Simulation summary

Q: What does revTPSS give for BaCa7Zn4S12 [Pm]?
A: The orientationally averaged effective hole mass (harmonic average) is 0.734 m_e.

Task: estimate the GLLB-SC result for rhombohedral Ag2TaNbO6 [No. 146] (at a pressure of 6 GPa).
Answer: orientationally averaged effective hole mass (harmonic average) 2.052 m_e

Q: What does PBEsol give for PbSn5C6 [P3m1]?
A: The orientationally averaged effective hole mass (harmonic average) is 0.139 m_e.

Q: What does PBEsol give for MgZnO2 [Pm] (remark: doubtful)?
A: The orientationally averaged effective hole mass (harmonic average) is 0.776 m_e.

Q: What does BLYP give for K3ScCl6 [Fm-3m] (remark: doubtful)?
A: The orientationally averaged effective hole mass (harmonic average) is 2.323 m_e.

Q: What does r2SCAN+rVV10 give for monoclinic Ga3AlP3As [No. 8] (ε_[010] = -1.5%, uniaxial)?
A: The orientationally averaged effective hole mass (harmonic average) is 0.226 m_e.

Task: estimate the LDA result for trigonal Ca3P2 [No. 164] (ε_[11-20] = -1%, uniaxial).
Answer: orientationally averaged effective hole mass (harmonic average) 0.454 m_e, energy difference ΔE with respect to the unstrained lattice 0.360 meV per atom and uniaxial stress (tension positive) -0.433 GPa

Q: What does PBE give for K2SnI6 [P4/mnc]?
A: The orientationally averaged effective hole mass (harmonic average) is 1.070 m_e.

Task: estimate the optB88-vdW result for SrAl2HfO6 [R32] (remark: doubtful).
Answer: orientationally averaged effective hole mass (harmonic average) 2.012 m_e

Task: estimate the rev-vdW-DF2 result for ScGe2SbTe5 [P3m1] (-1.5% biaxial strain in the (0001) plane).
Answer: orientationally averaged effective hole mass (harmonic average) 0.126 m_e, energy difference ΔE with respect to the unstrained lattice 3.559 meV per atom and average in-plane stress (tensile positive) -1.294 GPa

Q: What does PBEsol give for LuTaO4 [P-4m2]?
A: The orientationally averaged effective hole mass (harmonic average) is 1.404 m_e.

Q: What does rev-vdW-DF2 give for InGaO3 II?
A: The orientationally averaged effective hole mass (harmonic average) is 1.591 m_e.